- hydroxylated (0001) slab of wurtzite ZnO (bridging OH: 5.6 nm⁻²), surface Zn atom (bonded to 3 O; 1.3 Å below the adsorbate-free surface's top heavy atom) beside reacted AlEt3 (split into C4H10Al (on O) and C2H5 (on Zn)), at a coverage of 0.92/nm²: r2SCAN ΔSCF on r2SCAN+rVV10 geometries (remark: its lab check passed, but had no case like this; the slab has an unscreened polarization field; the slab's own field lowers the top's lines by roughly 0.2 eV against the substrate's; other products may be lower) core-level Zn 2p3/2 binding-energy shift (relative to the substrate's own line) 0.46 eV, initial-state part of the Zn 2p3/2 shift (relative to the substrate's own line) 0.47 eV